{"formula": "Al2Fe7", "sg": "P-3m1", "case": "biaxially strained by +1.2% in the (0001) plane", "xc": "r2SCAN-L", "N(E) within ~0.2 eV of E_F [states/eV per atom]": 0.612, "spin polarization P close to the Fermi level [%]": -24.50, "largest local spin magnetic moment μ_spin [μB]": 2.446, "E(ε) − E(0) [meV atom⁻¹]": 2.679, "avg. in-plane stress (+ = tension) [GPa]": 4.387}
{"formula": "Ag2BeS4Ti", "sg": "I-42m", "case": "-3% uniaxial strain parallel to [100]", "xc": "PET-OMat-S (machine-learned potential)", "wavenumber of the lowest-lying optical phonon at the Brillouin zone centre (negative if imaginary) [1/cm]": 48.81}
{"formula": "chalcopyrite BCuSe2", "case": "ε_biax = -4.5% in the (100) plane, all other strains zero", "xc": "HISS+SOC", "remark": "without LO-TO splitting", "maximum zone-center phonon frequency (no LO-TO splitting) [1/cm]": 704}
{"formula": "CaGe2YZn2", "sg": "P-3m1", "xc": "HSEsol", "elastic modulus C33 [GPa]": 74.88, "elastic modulus C44 [GPa]": 42.05, "Poisson's ratio ν_H in the Hill approximation": 0.219, "longitudinal sound velocity v_l (polycrystalline) [km/s]": 4.919, "isotropic aggregate V_S [km/s]": 2.950, "Debye temperature from elastic constants [K]": 354.9}